Relaxed structures from a DFT study of Co at the coincidence interface of Mo(110) with N-terminated TiN(111)

They can include metastable forms and reference structures, such as a clean host or a free molecule. Learned potentials proposed many of the starting structures, and made any amorphous part.

A periodic cell (CoMo82N52Ti39, net moment 2 μB), relaxed in r2SCAN with the first 40 atoms held:
174
Lattice="7.2762 2.5725 0 -1.819 12.8626 0 -0.2757 -3.5504 21.373" pbc="T T T"
Ti 0.015 -1.74 17.378
Ti 2.944 -1.738 17.407
Ti 1.447 0.794 17.412
Ti 4.363 0.821 17.388
Ti 2.827 3.326 17.446
Ti 5.783 3.336 17.439
Ti 4.052 11.103 17.44
Ti -0.108 3.313 17.484
Ti 4.223 5.902 17.507
Ti -0.28 8.522 17.497
Ti 1.272 5.947 17.57
Ti 2.655 8.497 17.606
Ti 5.615 8.504 17.551
N -0.018 -0.075 18.58
N 2.939 -0.001 18.638
N 1.364 2.379 18.619
N 4.292 2.438 18.578
N 1.493 -2.5 18.743
N 5.896 0.07 18.739
N 2.763 4.922 18.721
N 5.657 4.893 18.734
N -0.099 4.889 18.769
N 4.308 7.502 18.804
N 2.532 10.395 18.79
N 5.403 10.395 18.83
N 1.118 7.726 18.938
Mo 1.327 3.854 20.045
Mo 0.167 -1.526 20.117
Mo 2.932 -1.48 20.129
Mo 4.039 3.883 20.07
Mo 5.771 6.43 20.092
Mo 2.882 6.502 20.074
Mo -0.609 1.146 20.228
Mo 2.06 1.147 20.243
Mo 4.737 1.131 20.185
Mo -0.511 8.806 20.2
Mo 3.935 11.397 20.162
Mo 0.17 6.25 20.304
Mo 4.79 8.903 20.287
Mo 2.164 9.014 20.381
Mo 1.463 3.447 1.01
Mo 6.899 3.449 1.05
Mo 4.175 3.452 1.037
Mo 5.994 6.041 0.971
Mo 0.526 6.063 1.008
Mo 3.249 6.06 0.971
Mo 2.366 8.623 1.024
Mo 5.075 8.644 1.019
Mo 2.337 0.894 1.08
Mo -0.383 8.598 1.104
Mo -1.292 11.191 1.12
Mo 1.443 11.17 1.131
Mo 4.175 11.165 1.112
Mo 3.265 13.777 1.149
Mo 0.499 2.194 3.281
Mo 3.224 2.19 3.296
Mo 5.959 2.19 3.304
Mo -0.371 4.759 3.254
Mo 2.345 4.766 3.26
Mo 5.052 4.768 3.28
Mo 1.464 7.322 3.286
Mo 4.186 7.327 3.268
Mo 0.531 9.883 3.325
Mo 3.267 9.887 3.307
Mo 6.003 9.884 3.304
Mo -0.406 12.469 3.31
Mo 2.33 12.466 3.328
Mo 5.074 12.455 3.344
Mo 2.325 0.889 5.507
Mo 1.436 3.485 5.489
Mo 4.152 3.488 5.494
Mo 6.879 3.474 5.499
Mo 0.538 6.046 5.519
Mo 3.244 6.066 5.535
Mo 5.987 6.057 5.51
Mo -0.371 8.589 5.543
Mo 2.344 8.603 5.523
Mo 5.081 8.608 5.511
Mo -1.32 11.165 5.514
Mo 1.41 11.165 5.518
Mo 4.144 11.165 5.527
Mo 3.231 13.743 5.51
Mo 1.348 -0.437 7.726
Mo 5.912 2.147 7.701
Mo 0.546 2.211 7.729
Mo 3.222 2.158 7.697
Mo -0.282 4.833 7.717
Mo 2.418 4.829 7.744
Mo 5.133 4.805 7.738
Mo 4.212 7.359 7.742
Mo 2.252 12.413 7.748
Mo -1.27 7.323 7.758
Co 1.475 7.359 7.774
Mo 3.221 9.831 7.763
Mo 0.463 9.854 7.763
Mo 4.992 12.416 7.765
Mo 4.583 0.77 10.026
Mo 2.85 3.301 10.05
Mo 1.252 5.872 10.015
Mo -0.193 8.445 10.017
Mo 2.675 8.436 10.029
Mo 5.607 8.444 10.046
Mo 1.306 11.029 10.01
Mo 4.166 11.025 10.023
Mo -1.607 11.069 10.025
Mo 1.598 0.752 10.061
Mo -0.143 3.308 10.059
Mo 5.868 3.305 10.062
Mo 4.181 5.885 10.076
N 3.057 -0.076 11.276
N 0.08 -0.046 11.288
N 1.377 2.539 11.306
N 4.364 2.537 11.287
N -0.182 5.067 11.334
N 2.728 5.076 11.333
N 5.693 5.089 11.335
N 1.23 7.6 11.345
N 4.146 7.625 11.339
N -0.198 10.181 11.303
N 2.706 10.16 11.322
N 5.612 10.177 11.325
N 4.167 12.769 11.292
Ti 1.528 -0.929 12.514
Ti -0.05 1.675 12.547
Ti 2.903 1.669 12.515
Ti 5.856 1.657 12.511
Ti 2.648 11.918 12.536
Ti 1.32 4.234 12.584
Ti 4.271 4.241 12.571
Ti -0.197 6.771 12.608
Ti 2.725 6.782 12.601
Ti 5.659 6.788 12.6
Ti -1.701 9.333 12.558
Ti 1.228 9.33 12.583
Ti 4.152 9.338 12.599
N 0.07 -1.798 13.726
N 1.462 0.781 13.715
N 4.404 0.78 13.713
N 5.784 3.355 13.728
N 1.184 11.058 13.748
N -0.115 3.361 13.778
N 2.833 3.357 13.751
N 1.278 5.93 13.809
N 4.215 5.932 13.796
N -0.231 8.482 13.793
N 2.693 8.483 13.81
N 5.622 8.492 13.811
N 4.115 11.052 13.772
Ti 0.01 -0.08 14.972
Ti 2.951 -0.087 14.979
Ti 5.882 -0.095 14.993
Ti 1.386 2.479 14.979
Ti 4.339 2.489 14.977
Ti 2.77 5.051 15.029
Ti 5.716 5.051 14.999
Ti -0.281 10.197 15.02
Ti 2.657 10.194 15.045
Ti -0.167 5.048 15.067
Ti 1.242 7.625 15.096
Ti 4.17 7.628 15.085
Ti 5.591 10.199 15.067
N 1.485 -0.926 16.181
N 4.42 -0.926 16.212
N -0.063 1.63 16.207
N 2.883 1.638 16.18
N 5.824 1.644 16.173
N 4.271 4.201 16.235
N -1.739 9.356 16.247
N 1.321 4.205 16.279
N -0.209 6.769 16.337
N 2.724 6.771 16.34
N 5.662 6.769 16.305
N 1.205 9.347 16.299
N 4.126 9.341 16.334

A periodic cell (CoMo82N52Ti39, net moment 2.1 μB), relaxed in r2SCAN with the first 40 atoms held:
174
Lattice="7.2762 2.5725 0 -1.819 12.8626 0 -0.2757 -3.5504 21.373" pbc="T T T"
Ti 0.015 -1.74 17.378
Ti 2.944 -1.738 17.407
Ti 1.447 0.794 17.412
Ti 4.363 0.821 17.388
Ti 2.827 3.326 17.446
Ti 5.783 3.336 17.439
Ti 4.052 11.103 17.44
Ti -0.108 3.313 17.484
Ti 4.223 5.902 17.507
Ti -0.28 8.522 17.497
Ti 1.272 5.947 17.57
Ti 2.655 8.497 17.606
Ti 5.615 8.504 17.551
N -0.018 -0.075 18.58
N 2.939 -0.001 18.638
N 1.364 2.379 18.619
N 4.292 2.438 18.578
N 1.493 -2.5 18.743
N 5.896 0.07 18.739
N 2.763 4.922 18.721
N 5.657 4.893 18.734
N -0.099 4.889 18.769
N 4.308 7.502 18.804
N 2.532 10.395 18.79
N 5.403 10.395 18.83
N 1.118 7.726 18.938
Mo 1.327 3.854 20.045
Mo 0.167 -1.526 20.117
Mo 2.932 -1.48 20.129
Mo 4.039 3.883 20.07
Mo 5.771 6.43 20.092
Mo 2.882 6.502 20.074
Mo -0.609 1.146 20.228
Mo 2.06 1.147 20.243
Mo 4.737 1.131 20.185
Mo -0.511 8.806 20.2
Mo 3.935 11.397 20.162
Mo 0.17 6.25 20.304
Mo 4.79 8.903 20.287
Mo 2.164 9.014 20.381
Mo 1.45 3.44 1.007
Mo 4.163 3.445 1.039
Mo 5.982 6.038 0.968
Mo 0.514 6.06 1.009
Mo 3.235 6.057 0.971
Mo 2.352 8.621 1.023
Mo 5.062 8.639 1.017
Mo 2.322 0.888 1.08
Mo 6.885 3.444 1.051
Mo -0.398 8.595 1.107
Mo -1.31 11.188 1.122
Mo 1.427 11.168 1.13
Mo 4.155 11.163 1.114
Mo 3.245 13.774 1.151
Mo 0.469 2.179 3.277
Mo 3.188 2.183 3.303
Mo 5.927 2.177 3.305
Mo -0.397 4.742 3.26
Mo 5.026 4.748 3.269
Mo 2.318 4.751 3.253
Mo 1.435 7.311 3.283
Mo 4.162 7.312 3.268
Mo 0.501 9.879 3.328
Mo 3.24 9.879 3.311
Mo 5.974 9.878 3.299
Mo -0.436 12.461 3.316
Mo 2.293 12.465 3.339
Mo 5.038 12.456 3.343
Mo 2.244 0.889 5.534
Mo 6.817 3.449 5.505
Mo 1.377 3.456 5.519
Mo 4.103 3.459 5.495
Mo 0.498 6.022 5.504
Mo 3.221 6.025 5.5
Mo 5.962 6.012 5.511
Mo -0.425 8.591 5.525
Mo 2.312 8.594 5.512
Mo 5.043 8.592 5.505
Mo -1.365 11.159 5.523
Mo 1.374 11.158 5.527
Mo 4.11 11.162 5.528
Mo 3.178 13.735 5.524
Mo 1.289 -0.442 7.729
Co 0.425 2.126 7.672
Mo 3.115 2.147 7.72
Mo 5.845 2.148 7.722
Mo -0.37 4.747 7.725
Mo 2.331 4.75 7.739
Mo 5.034 4.769 7.737
Mo 1.442 7.322 7.737
Mo 4.176 7.337 7.716
Mo -1.302 7.317 7.751
Mo 0.459 9.856 7.77
Mo 3.223 9.865 7.765
Mo 2.207 12.423 7.756
Mo 4.969 12.418 7.77
Mo 1.673 0.81 10.013
Mo 4.6 0.767 10.023
Mo -0.091 3.318 9.999
Mo -0.211 8.443 10.039
Mo 2.676 8.435 10.039
Mo 5.589 8.432 10.044
Mo 1.303 11.046 10.025
Mo 4.182 11.027 10.033
Mo -1.593 11.058 10.013
Mo 2.95 3.295 10.086
Mo 5.955 3.334 10.052
Mo 1.267 5.863 10.067
Mo 4.226 5.881 10.065
N 0.141 -0.05 11.272
N 3.067 -0.065 11.283
N 4.45 2.535 11.287
N 1.419 2.551 11.29
N -0.189 5.046 11.332
N 2.769 5.088 11.34
N 5.739 5.106 11.308
N 4.155 7.622 11.347
N -0.188 10.188 11.312
N 2.709 10.169 11.328
N 5.612 10.164 11.338
N 4.188 12.774 11.301
N 1.238 7.605 11.351
Ti 1.552 -0.925 12.517
Ti -0.016 1.674 12.533
Ti 2.929 1.676 12.512
Ti 5.882 1.657 12.516
Ti 2.669 11.916 12.537
Ti 1.344 4.231 12.572
Ti 4.296 4.246 12.569
Ti -0.188 6.764 12.615
Ti 2.742 6.782 12.609
Ti 5.682 6.783 12.59
Ti -1.685 9.332 12.568
Ti 1.24 9.335 12.592
Ti 4.164 9.335 12.604
N 0.086 -1.796 13.729
N 1.483 0.786 13.712
N 4.421 0.784 13.714
N 2.854 3.36 13.746
N 5.81 3.361 13.723
N -0.096 3.362 13.774
N 1.29 5.925 13.808
N 4.232 5.933 13.797
N -0.22 8.479 13.797
N 2.703 8.483 13.814
N 5.632 8.49 13.813
N 1.198 11.06 13.752
N 4.126 11.053 13.776
Ti 0.023 -0.076 14.972
Ti 2.962 -0.086 14.978
Ti 5.891 -0.091 14.998
Ti 1.403 2.48 14.976
Ti 4.357 2.496 14.976
Ti 2.782 5.048 15.026
Ti 5.732 5.049 14.999
Ti -0.274 10.199 15.019
Ti 2.663 10.195 15.047
Ti -0.157 5.049 15.066
Ti 1.25 7.624 15.095
Ti 4.181 7.627 15.088
Ti 5.598 10.201 15.069
N 1.493 -0.924 16.182
N 4.426 -0.925 16.213
N -0.053 1.633 16.204
N 2.892 1.641 16.177
N 5.832 1.647 16.172
N 4.279 4.202 16.235
N -1.733 9.356 16.249
N 1.327 4.204 16.279
N -0.205 6.769 16.338
N 2.728 6.771 16.34
N 5.668 6.768 16.304
N 1.209 9.347 16.301
N 4.129 9.341 16.335

A periodic cell (CoMo82N52Ti39, net moment 2.3 μB), relaxed in r2SCAN with the first 40 atoms held:
174
Lattice="7.2762 2.5725 0 -1.819 12.8626 0 -0.2757 -3.5504 21.373" pbc="T T T"
Ti 0.015 -1.74 17.378
Ti 2.944 -1.738 17.407
Ti 1.447 0.794 17.412
Ti 4.363 0.821 17.388
Ti 2.827 3.326 17.446
Ti 5.783 3.336 17.439
Ti 4.052 11.103 17.44
Ti -0.108 3.313 17.484
Ti 4.223 5.902 17.507
Ti -0.28 8.522 17.497
Ti 1.272 5.947 17.57
Ti 2.655 8.497 17.606
Ti 5.615 8.504 17.551
N -0.018 -0.075 18.58
N 2.939 -0.001 18.638
N 1.364 2.379 18.619
N 4.292 2.438 18.578
N 1.493 -2.5 18.743
N 5.896 0.07 18.739
N 2.763 4.922 18.721
N 5.657 4.893 18.734
N -0.099 4.889 18.769
N 4.308 7.502 18.804
N 2.532 10.395 18.79
N 5.403 10.395 18.83
N 1.118 7.726 18.938
Mo 1.327 3.854 20.045
Mo 0.167 -1.526 20.117
Mo 2.932 -1.48 20.129
Mo 4.039 3.883 20.07
Mo 5.771 6.43 20.092
Mo 2.882 6.502 20.074
Mo -0.609 1.146 20.228
Mo 2.06 1.147 20.243
Mo 4.737 1.131 20.185
Mo -0.511 8.806 20.2
Mo 3.935 11.397 20.162
Mo 0.17 6.25 20.304
Mo 4.79 8.903 20.287
Mo 2.164 9.014 20.381
Mo 1.465 3.443 1.008
Mo 4.179 3.448 1.036
Mo 6.903 3.444 1.049
Mo 5.998 6.039 0.969
Mo 0.529 6.061 1.007
Mo 3.25 6.058 0.971
Mo 2.368 8.622 1.023
Mo 5.078 8.64 1.018
Mo 2.339 0.89 1.081
Mo -0.381 8.596 1.104
Mo -1.289 11.187 1.121
Mo 1.445 11.168 1.13
Mo 4.176 11.161 1.112
Mo 3.266 13.773 1.149
Mo 0.505 2.186 3.278
Mo 3.229 2.184 3.294
Mo 5.967 2.183 3.304
Mo -0.367 4.754 3.256
Mo 2.35 4.758 3.256
Mo 5.061 4.756 3.27
Mo 1.466 7.318 3.285
Mo 4.189 7.323 3.262
Mo 0.534 9.881 3.328
Mo 3.271 9.883 3.312
Mo 6.006 9.884 3.302
Mo -0.397 12.462 3.312
Mo 2.336 12.463 3.326
Mo 5.072 12.458 3.338
Mo 2.332 0.884 5.51
Mo 1.437 3.475 5.489
Mo 4.163 3.475 5.485
Mo 6.888 3.463 5.502
Mo 0.54 6.036 5.508
Mo 3.262 6.044 5.513
Mo 5.994 6.042 5.501
Mo -0.389 8.597 5.533
Mo 2.349 8.597 5.521
Mo 5.085 8.604 5.505
Mo -1.313 11.16 5.522
Mo 1.42 11.16 5.526
Mo 4.155 11.166 5.534
Mo 3.236 13.736 5.515
Mo 1.355 -0.452 7.738
Mo 5.92 2.146 7.711
Mo 0.547 2.196 7.732
Mo 3.227 2.164 7.701
Mo -0.312 4.798 7.722
Mo 2.419 4.799 7.726
Mo 5.129 4.787 7.737
Mo 4.227 7.355 7.73
Mo -1.258 7.314 7.772
Mo 1.471 7.347 7.774
Mo 0.489 9.853 7.793
Mo 3.259 9.866 7.777
Mo 2.264 12.412 7.753
Mo 5 12.425 7.785
Mo 4.566 0.766 10.037
Co -0.159 8.395 9.952
Mo 1.305 11.035 10.019
Mo 1.595 0.753 10.059
Mo -0.15 3.311 10.062
Mo 2.841 3.303 10.062
Mo 5.865 3.305 10.07
Mo 1.247 5.871 10.07
Mo 4.18 5.888 10.064
Mo 2.674 8.434 10.057
Mo 5.564 8.449 10.055
Mo 4.194 11.03 10.051
Mo -1.586 11.059 10.051
N 3.049 -0.068 11.289
N 0.076 -0.04 11.289
N 1.368 2.535 11.312
N 4.362 2.537 11.294
N -0.213 5.061 11.344
N 2.743 5.071 11.346
N 5.683 5.097 11.336
N -0.197 10.201 11.34
N 2.7 10.176 11.331
N 5.614 10.179 11.349
N 4.162 12.776 11.297
N 1.239 7.603 11.364
N 4.153 7.614 11.357
Ti 1.522 -0.913 12.511
Ti 2.902 1.676 12.532
Ti 5.856 1.654 12.516
Ti -1.697 9.327 12.542
Ti 1.196 9.343 12.55
Ti 2.648 11.925 12.54
Ti -0.056 1.68 12.558
Ti 1.316 4.234 12.588
Ti 4.265 4.244 12.575
Ti -0.205 6.797 12.564
Ti 2.733 6.782 12.602
Ti 5.66 6.792 12.614
Ti 4.138 9.337 12.595
N 0.071 -1.796 13.726
N 1.46 0.794 13.729
N 4.403 0.783 13.718
N 5.783 3.354 13.732
N 1.183 11.063 13.75
N -0.116 3.366 13.786
N 2.829 3.363 13.757
N 1.274 5.934 13.805
N 4.219 5.93 13.811
N -0.234 8.483 13.795
N 2.681 8.479 13.813
N 5.615 8.499 13.81
N 4.113 11.051 13.77
Ti 0.011 -0.077 14.976
Ti 2.951 -0.087 14.982
Ti 5.881 -0.095 14.993
Ti 1.384 2.486 14.985
Ti 4.34 2.492 14.98
Ti 2.77 5.049 15.034
Ti 5.717 5.051 15.007
Ti -0.281 10.201 15.021
Ti 2.656 10.189 15.044
Ti -0.171 5.053 15.065
Ti 1.243 7.624 15.099
Ti 4.167 7.624 15.094
Ti 5.59 10.197 15.07
N 1.485 -0.926 16.182
N 4.42 -0.926 16.212
N -0.062 1.631 16.21
N 2.882 1.64 16.181
N 5.824 1.644 16.175
N 4.272 4.202 16.239
N -1.739 9.356 16.246
N 1.32 4.208 16.284
N -0.21 6.77 16.338
N 2.722 6.771 16.341
N 5.664 6.77 16.307
N 1.203 9.347 16.3
N 4.124 9.34 16.334

A slab (CoMo82N52Ti39, net moment 1.6 μB), relaxed in r2SCAN with the first 40 atoms held:
174
Lattice="7.2762 2.5725 0 -1.819 12.8626 0 0 0 32.88" pbc="T T F"
Ti 1.447 0.794 12.41
Ti 2.827 3.326 12.444
Ti 5.783 3.336 12.438
Ti 1.125 11.125 12.406
Ti 4.052 11.103 12.439
Ti 2.544 13.684 12.387
Ti 5.472 13.695 12.376
Ti -0.108 3.313 12.483
Ti 4.223 5.902 12.506
Ti -0.28 8.522 12.495
Ti 5.615 8.504 12.55
Ti 1.272 5.947 12.568
Ti 2.655 8.497 12.605
N 1.364 2.379 13.618
N 4.292 2.438 13.577
N 1.12 12.862 13.637
N 5.439 15.36 13.578
N 2.763 4.922 13.72
N 5.657 4.893 13.733
N -0.326 10.363 13.742
N 4.077 12.933 13.737
N -0.099 4.889 13.768
N 4.308 7.502 13.803
N 2.532 10.395 13.789
N 5.403 10.395 13.829
N 1.118 7.726 13.937
Mo 1.327 3.854 15.044
Mo 4.039 3.883 15.068
Mo 5.771 6.43 15.09
Mo 2.882 6.502 15.072
Mo 1.113 11.383 15.127
Mo 5.624 13.909 15.115
Mo 2.06 1.147 15.241
Mo 6.667 3.719 15.226
Mo -0.511 8.806 15.199
Mo 3.935 11.397 15.161
Mo 2.918 13.994 15.183
Mo 0.17 6.25 15.302
Mo 4.79 8.903 15.285
Mo 2.164 9.014 15.379
N 1.363 2.516 6.519
N 4.303 2.508 6.507
N 5.699 5.094 6.538
N -0.303 10.194 6.533
N 1.09 12.778 6.503
N 4.032 12.771 6.515
N 5.425 15.36 6.5
N -0.176 5.085 6.577
N 2.76 5.092 6.558
N 1.231 7.635 6.587
N 4.165 7.645 6.587
N 2.636 10.193 6.555
N 5.572 10.198 6.574
Ti -0.104 1.63 7.283
Ti 2.834 1.625 7.273
Ti 1.299 4.21 7.331
Ti 4.235 4.208 7.304
Ti -0.384 11.911 7.28
Ti 2.557 11.912 7.297
Ti 5.498 11.915 7.321
Ti 3.953 14.485 7.274
Ti -0.235 6.782 7.384
Ti 2.702 6.784 7.379
Ti 5.639 6.787 7.36
Ti 1.163 9.346 7.35
Ti 4.104 9.35 7.372
N 1.432 0.797 8.807
N 2.82 3.378 8.849
N 5.766 3.375 8.823
N 1.159 11.055 8.845
N 2.554 13.647 8.806
N 5.497 13.635 8.82
N -0.118 3.372 8.877
N 1.287 5.933 8.917
N 4.218 5.938 8.901
N -0.246 8.485 8.899
N 2.691 8.492 8.92
N 5.625 8.498 8.921
N 4.093 11.053 8.874
Ti 1.372 2.464 9.946
Ti 5.439 15.339 9.95
Ti 4.321 2.475 9.951
Ti 5.705 5.049 9.968
Ti 2.76 5.056 10.002
Ti -0.304 10.201 9.984
Ti 2.642 10.196 10.017
Ti 5.59 10.205 10.049
Ti 1.105 12.769 9.954
Ti 4.034 12.773 9.965
Ti -0.167 5.067 10.059
Ti 1.248 7.635 10.095
Ti 4.176 7.643 10.089
N -0.066 1.634 11.197
N 2.874 1.64 11.173
N 4.272 4.204 11.227
N -0.345 11.934 11.176
N 2.589 11.936 11.207
N 5.526 11.935 11.243
N 3.993 14.505 11.169
N 1.328 4.203 11.272
N -0.211 6.778 11.333
N 2.728 6.773 11.337
N 5.67 6.769 11.3
N 1.194 9.359 11.294
N 4.12 9.353 11.329
Mo 2.982 2.506 17.338
Mo 5.729 2.487 17.342
Mo 0.259 2.51 17.376
Mo 2.1 5.074 17.388
Mo 4.808 5.089 17.381
Mo -0.624 12.756 17.375
Mo 2.093 12.762 17.409
Mo 4.812 12.762 17.418
Mo -0.646 5.047 17.469
Mo 1.177 7.623 17.493
Mo 3.909 7.618 17.484
Mo 0.25 10.209 17.452
Mo 2.997 10.229 17.517
Mo 5.718 10.216 17.494
Mo 2.084 1.206 19.626
Mo 1.201 3.769 19.637
Mo 3.925 3.77 19.627
Mo 6.642 3.775 19.619
Mo 2.977 14.069 19.647
Mo 0.275 6.337 19.681
Mo 3.009 6.338 19.659
Mo 5.739 6.336 19.654
Mo -0.663 8.916 19.672
Mo 2.071 8.921 19.692
Mo 4.811 8.912 19.693
Mo -1.58 11.498 19.659
Mo 1.146 11.498 19.663
Mo 3.88 11.502 19.681
Mo 0.259 2.481 21.856
Mo 2.987 2.485 21.877
Mo 5.712 2.47 21.897
Mo 2.09 5.042 21.882
Mo 4.812 5.048 21.867
Mo -0.642 5.053 21.878
Mo 1.176 7.629 21.89
Mo 3.904 7.627 21.89
Mo 0.261 10.222 21.895
Mo 2.991 10.21 21.882
Mo 5.72 10.216 21.897
Mo -0.651 12.79 21.864
Mo 2.083 12.804 21.889
Mo 4.814 12.789 21.887
Mo 2.109 1.202 24.09
Mo 1.173 3.777 24.094
Mo 3.932 3.756 24.133
Mo 6.633 3.789 24.061
Mo 0.267 6.342 24.128
Mo 2.998 6.34 24.126
Mo 5.73 6.348 24.141
Mo -0.67 8.908 24.112
Mo 4.809 8.911 24.13
Mo 1.155 11.492 24.068
Mo 3.858 11.506 24.115
Mo 2.074 8.923 24.155
Mo -1.574 11.55 24.175
Mo 3.006 14.044 24.171
Co 4.832 12.627 26.115
Mo 0.295 2.395 26.209
Mo 2.972 2.573 26.174
Mo 2.099 5.041 26.231
Mo 4.856 5.056 26.204
Mo 1.167 7.62 26.243
Mo 0.167 10.212 26.217
Mo 2.97 10.212 26.189
Mo 5.702 10.16 26.221
Mo -0.638 5.039 26.255
Mo 3.886 7.649 26.252
Mo 0.394 12.719 26.414
Mo 5.261 15.29 26.435

A slab (CoMo82N52Ti39, net moment 1.9 μB), relaxed in r2SCAN with the first 40 atoms held:
174
Lattice="7.2762 2.5725 0 -1.819 12.8626 0 0 0 32.88" pbc="T T F"
Ti 1.447 0.794 12.41
Ti 2.827 3.326 12.444
Ti 5.783 3.336 12.438
Ti 1.125 11.125 12.406
Ti 4.052 11.103 12.439
Ti 2.544 13.684 12.387
Ti 5.472 13.695 12.376
Ti -0.108 3.313 12.483
Ti 4.223 5.902 12.506
Ti -0.28 8.522 12.495
Ti 5.615 8.504 12.55
Ti 1.272 5.947 12.568
Ti 2.655 8.497 12.605
N 1.364 2.379 13.618
N 4.292 2.438 13.577
N 1.12 12.862 13.637
N 5.439 15.36 13.578
N 2.763 4.922 13.72
N 5.657 4.893 13.733
N -0.326 10.363 13.742
N 4.077 12.933 13.737
N -0.099 4.889 13.768
N 4.308 7.502 13.803
N 2.532 10.395 13.789
N 5.403 10.395 13.829
N 1.118 7.726 13.937
Mo 1.327 3.854 15.044
Mo 4.039 3.883 15.068
Mo 5.771 6.43 15.09
Mo 2.882 6.502 15.072
Mo 1.113 11.383 15.127
Mo 5.624 13.909 15.115
Mo 2.06 1.147 15.241
Mo 6.667 3.719 15.226
Mo -0.511 8.806 15.199
Mo 3.935 11.397 15.161
Mo 2.918 13.994 15.183
Mo 0.17 6.25 15.302
Mo 4.79 8.903 15.285
Mo 2.164 9.014 15.379
N 1.363 2.516 6.519
N 4.303 2.508 6.507
N 5.698 5.094 6.538
N -0.303 10.194 6.533
N 1.09 12.778 6.503
N 4.032 12.771 6.515
N 5.425 15.36 6.5
N -0.176 5.085 6.577
N 2.76 5.092 6.558
N 1.231 7.635 6.588
N 4.165 7.645 6.587
N 2.636 10.193 6.555
N 5.572 10.198 6.574
Ti -0.105 1.63 7.283
Ti 2.834 1.625 7.273
Ti 1.299 4.21 7.331
Ti 4.235 4.208 7.304
Ti -0.384 11.911 7.28
Ti 2.557 11.912 7.297
Ti 5.499 11.915 7.321
Ti 3.953 14.485 7.273
Ti -0.235 6.782 7.385
Ti 2.702 6.784 7.379
Ti 5.639 6.787 7.36
Ti 1.163 9.346 7.35
Ti 4.104 9.35 7.372
N 1.431 0.797 8.807
N 2.82 3.378 8.849
N 5.766 3.375 8.823
N 1.159 11.055 8.845
N 2.554 13.647 8.806
N 5.497 13.635 8.82
N -0.118 3.372 8.877
N 1.287 5.933 8.917
N 4.218 5.938 8.901
N -0.246 8.485 8.899
N 2.691 8.492 8.92
N 5.625 8.498 8.921
N 4.093 11.053 8.874
Ti 1.372 2.464 9.946
Ti 5.439 15.339 9.949
Ti 4.321 2.474 9.95
Ti 5.705 5.049 9.968
Ti 2.761 5.056 10.002
Ti -0.304 10.202 9.984
Ti 2.642 10.196 10.017
Ti 5.59 10.205 10.05
Ti 1.106 12.768 9.954
Ti 4.034 12.773 9.964
Ti -0.167 5.067 10.06
Ti 1.248 7.635 10.095
Ti 4.176 7.643 10.089
N -0.066 1.634 11.197
N 2.874 1.64 11.173
N 4.272 4.204 11.227
N -0.345 11.934 11.176
N 2.589 11.936 11.207
N 5.525 11.936 11.243
N 3.993 14.505 11.169
N 1.329 4.204 11.272
N -0.211 6.778 11.333
N 2.729 6.773 11.337
N 5.67 6.769 11.3
N 1.194 9.359 11.295
N 4.12 9.353 11.33
Mo 2.982 2.509 17.341
Mo 5.73 2.489 17.342
Mo 0.258 2.51 17.377
Mo 2.1 5.074 17.386
Mo 4.807 5.092 17.38
Mo -0.623 12.754 17.378
Mo 2.092 12.763 17.408
Mo 4.813 12.762 17.418
Mo -0.647 5.048 17.471
Mo 1.179 7.626 17.496
Mo 3.909 7.619 17.481
Mo 0.251 10.209 17.453
Mo 2.998 10.23 17.519
Mo 5.721 10.216 17.491
Mo 2.083 1.205 19.623
Mo 1.198 3.767 19.64
Mo 3.924 3.77 19.623
Mo 6.642 3.776 19.612
Mo 2.977 14.067 19.642
Mo 0.276 6.336 19.678
Mo 3.007 6.338 19.664
Mo 5.737 6.335 19.653
Mo -0.661 8.921 19.675
Mo 2.074 8.925 19.694
Mo 4.814 8.918 19.7
Mo -1.579 11.501 19.656
Mo 1.148 11.502 19.669
Mo 3.882 11.502 19.669
Mo 0.271 2.479 21.866
Mo 2.992 2.49 21.871
Mo 5.711 2.486 21.889
Mo 2.095 5.05 21.873
Mo 4.825 5.049 21.874
Mo -0.634 5.054 21.877
Mo 1.178 7.634 21.89
Mo 3.907 7.628 21.882
Mo 0.268 10.228 21.903
Mo 2.989 10.221 21.904
Mo 5.722 10.215 21.891
Mo -0.655 12.792 21.878
Mo 2.076 12.792 21.889
Mo 4.804 12.787 21.885
Mo 2.113 1.199 24.116
Mo 1.164 3.766 24.111
Mo 3.889 3.768 24.122
Mo 6.634 3.756 24.124
Mo 0.274 6.339 24.127
Mo 2.995 6.341 24.122
Mo 5.716 6.349 24.119
Mo -0.63 8.924 24.125
Mo 2.096 8.922 24.136
Mo 4.826 8.923 24.115
Mo -1.555 11.49 24.11
Mo 3.879 11.522 24.147
Mo 2.984 14.065 24.127
Mo 1.15 11.516 24.158
Co -0.688 12.804 26.131
Mo 0.271 2.516 26.218
Mo 2.958 2.519 26.199
Mo 5.737 2.548 26.183
Mo 2.119 5.024 26.249
Mo 4.83 5.08 26.238
Mo 1.151 7.611 26.245
Mo 3.024 10.135 26.212
Mo 0.232 10.152 26.194
Mo 5.7 10.187 26.235
Mo 4.889 12.823 26.179
Mo -0.645 5.071 26.253
Mo 3.885 7.637 26.258
